TlGaPAs (space group Pmm2, #25) (uniaxial strain ∥ [001]: +2%, transverse dimensions constant) was studied in DFT (PBEsol), where its softest optical mode frequency at q = 0 (negative if unstable) equals 49.44 cm⁻¹.
MnFe2Ni3 intermetallic (space group P4/mmm, #123) (ε_biax = -0.5% in the (001) plane) was studied in DFT (PBE), where its mean density of states in a window of roughly ±0.2 eV centred on EF equals 1.033 states/eV per atom, its spin polarisation of the electronic states near the Fermi level equals 15.49 %, its maximum site-projected spin moment equals 2.641 μ_B, its strain energy equals 0.368 meV per atom and its mean biaxial stress (tension positive) equals -1.194 GPa.